Calculated properties

1. CeOs$_2$ in Fd$\bar{3}$m, (111) facet: r2SCAN meta-GGA surface energy 2.08 J/m2
2. Hf$_7$AsO$_{16}$ in P1, (211) facet: r2SCAN meta-GGA surface energy 1.32 J/m2
3. KCu$_2$H$_3$P$_2$O$_8$F$_2$ in C2/m, (11$\bar{2}$) facet: r2SCAN meta-GGA (remark: may be polar) surface energy 0.49 J/m2
4. ThO(CO$_3$) in P$\bar{6}$2c, (20$\bar{2}$3) facet: r²SCAN+rVV10 surface energy 1.31 J/m2
5. KBe$_2$(BO$_3$)F$_2$ in R32, (10$\bar{1}$4) facet: r2SCAN meta-GGA surface energy 0.54 J/m2
6. Na4Cu6Mg2As4S13 in I-42m, (100) surface: r2SCAN meta-GGA surface energy 0.34 J/m2
7. Cu$_2$BeSiTe$_4$ in I$\bar{4}$2m, (001) facet: r2SCAN meta-GGA surface energy 0.47 J/m2
8. ordered BiSe$_{0.5}$S$_{1.5}$ in Cmc2$_1$, (132) facet: r²SCAN+rVV10 surface energy 0.48 J/m2
9. Nb4V3C6 in R3, (12-32) surface: r2SCAN meta-GGA surface energy 1.87 J/m2
10. AgPN2 in I-42d, (213) surface: r2SCAN meta-GGA (remark: may be polar) surface energy 1.64 J/m2
11. Ti$_4$Re$_2$OsPd in P4/mmm, (101) facet: r2SCAN meta-GGA surface energy 2.74 J/m2
12. Sr$_2$CaWO$_6$ in P2$_1$/c, (100) facet: r2SCAN meta-GGA surface energy 1.19 J/m2
13. CuGa$_3$As$_2$Te$_2$ in P$\bar{4}$m2, (114) facet: r²SCAN+rVV10 surface energy 0.64 J/m2
14. Ba$_2$Ru$_2$Cu$_4$P$_5$ in I4mm, (001) facet: r2SCAN meta-GGA surface energy 0.68 J/m2
15. AgAlTe2 in I-42d, (211) surface: r²SCAN+rVV10 surface energy 0.54 J/m2
16. BaBi$_2$O$_4$ in C2/m, (001) facet: r²SCAN+U surface energy 0.06 J/m2